First-principles data

At the transition-state theory on HSE06-D3(BJ)//r²SCAN+rVV10 (no better than guessing on published processes) level, the initial uptake of SiH2I2 with no inhibitor on Si(100)-(2×1), with one H on each dimer atom versus methylated amorphous SiO2 (a model of SiOCH), with 2.8 Si-CH3 and 1.4 OH per nm² (precursor gas at 10 Pa) (remark: r2SCAN+rVV10 missed its lab check on sticking probabilities; first steps on ideal surfaces, not a film's selectivity; one patch of a glass that a learned potential made; the limits are for a further step that takes 1 s or no time; the slab may have a lower form; this approach missed its lab check on selectivity; uptake on H-terminated Si is rough) shows a log10 relative uptake rate (H-terminated Si vs. SiOCH, 250 °C, lower limit) of -6.1, a log10 relative uptake rate (H-terminated Si vs. SiOCH, 400 °C, lower limit) of -4.3, a log10 relative uptake rate (H-terminated Si vs. SiOCH, 550 °C, lower limit) of -3.2, a log₁₀ of the H-terminated Si to SiOCH uptake-rate ratio at 250 °C (upper limit) of -4.1, a log₁₀ of the H-terminated Si to SiOCH uptake-rate ratio at 400 °C (upper limit) of -2.8 and a log₁₀ of the H-terminated Si to SiOCH uptake-rate ratio at 550 °C (upper limit) of -1.9.